Al4In2O9 in P-3c1, calcium interstitial defect / r2SCAN meta-GGA / voltage for one added Ca atom: -0.82 V / volume that one added Ca atom takes up: 58.6 Å³ / change of the cell's net moment with one Ca atom added: 0.00 μB